First-principles data

Within DFT (PBEsol), the neutral phosphorus self-interstitial in InGa3Al2P6 in C2 (36-site supercell, all Δμ = 0 relative to the elemental phases) is found to have a defect formation energy of 2.86 eV.
ScAl2Si2(0001) in P-3m1 (6.2 Å slab) was studied in DFT-LDA, where its density of states within about 0.2 eV of the Fermi energy equals 0.534 states/eV per atom.
LaPt2Ga in P63/mmc was studied in BEEF-vdW, where its calculated VBM–CBM gap equals 0.00 eV.
TaReS4 in P-1 was studied in r²SCAN+D3(BJ), where its cell parameter a equals 6.393 Å, its unit-cell edge length b equals 6.552 Å and its lattice parameter c equals 6.592 Å.
A neutral missing aluminum atom in Mn4AlSnC2 in P-6m2 (32-atom simulation cell) was studied in r²SCAN+rVV10 (remark: not the ground state; doubtful), where its total magnetization of the cell equals 40.38 Bohr magnetons.
A neutral missing magnesium atom (site 5 of 5) in Mg14AgIn in P4/mmm (32-site supercell, all Δμ = 0 relative to the elemental phases) was studied in WC (remark: doubtful: it includes the strain energy of another functional's geometry), where its defect formation energy equals 0.91 eV.
Cu substituting for Ga in Y2GaSi2 in P4/mbm (1 in 6) was studied in r2SCAN meta-GGA, where its density of states within about 0.4 eV of the Fermi energy equals 0.329 states/eV per atom.
Within DFT (PBEsol), the (001) surface of Sc3Ga2N5 in Immm (7.7 Å film) is found to have a γ_surf of 2.75 J m⁻².
Sr2Cu4GeP3 in P-4m2 was studied in HSEsol, where its density of states within about 0.4 eV of the Fermi energy equals 0.236 states/eV per atom.
Within MACE-MPA-0 (machine-learned potential), zinc at the copper position in Mg4La2PtCu in Amm2 (1/4 substitution) is found to have a substitution energy of -0.04 eV.
Within DFT-LDA, SrS3 in P-421m (remark: doubtful: it includes the strain energy of another functional's geometry) is found to have a ΔHf of -1.21 eV per atom.
Within HSEsol, Hf2Ti4In3 in C2/m is found to have a calculated VBM–CBM gap of 0.00 eV.
Neutral nitrogen in an interstitial position in Mg3Pd12Ga in P4/mmm (32-atom simulation cell) was studied in r2SCAN meta-GGA, where its maximum displacement of a host atom from its unrelaxed position equals 0.116 Å.
Within HSE12s, Hf2PbC MAX phase is found to have a density of states within about 0.2 eV of the Fermi energy of 0.326 states/eV per atom.
Within r2SCAN meta-GGA, BaCa3Sr2Fe2O12 in P-4 (remark: doubtful: the cell and its end members may not have kept one structure) is found to have an energy relative to the composition-weighted average of Ba2SrFeO6 and Ca2SrFeO6 in their I4/m forms of 21.53 meV per atom.
LiSbS(100) in P21/m (8.8 Å slab) was studied in DFT-LDA, where its ionization potential equals 4.86 eV.
NaTl2CrCl6(10-10) in P-3m1 (17.9 Å slab) was studied in HSE06 hybrid DFT, where its γ_surf equals 0.06 J m⁻².
Within vdW-DF3-opt1, the (10-10) surface of La3FeAl3Si2 in P-62m (18.3 Å film) is found to have a work function φ of 3.08 eV.
Within DFT-LDA, CaLa2ZrO6 in P21/c (remark: doubtful) is found to have a conduction-band effective mass of 1.79 m_e.
Within mBEEF, a neutral missing hafnium atom (site 2 of 4) in Hf4TaSSe9 in P1 (30-atom simulation cell) (remark: doubtful: the cell, or its vacuum, may be too small for this result) is found to have a density of states within about 0.4 eV of the Fermi energy of 0.110 states/eV per atom.
Within r2SCAN meta-GGA, Nb2Ru3In(110) in P4/mmm (6.7 Å slab) is found to have a γ_surf of 1.91 J m⁻².
BaCoO2(10-10) in P3121 (16.4 Å slab) was studied in HSE06 hybrid DFT, where its EA equals 1.62 eV.
Within DFT (PBEsol), a neutral Ca-on-Pt antisite in CaLaPt2Ni6B2 in P6/mmm (36-atom cell) (remark: doubtful: the average over energy may be far from the value at the Fermi level itself, and can even change the other way) is found to have a density of states within about 0.4 eV of the Fermi energy of 0.394 states/eV per atom.
Within HSE06 hybrid DFT, CdHgZn8S2Te8 in Cm is found to have a calculated VBM–CBM gap of 0.92 eV.